{"formula": "cubic VTc", "sg": "Fd3̄m, cubic", "xc": "r2SCAN", "computed band gap [eV]": 0.0}